CdAgCuGeS2Te2 (C2, no. 5) / DFT-r2SCAN / average Ge-site bond length (2 nearest neighbors) 2.290 angstrom